Compound  Space group  Functional  Remark  Mixing energy relative to LiZnP and LiZnAs in the F-43m structure [meV per atom]
tetragonal AsLi2PZn2  P-4m2  r²SCAN  doubtful: it includes the strain energy of another functional's geometry  4.706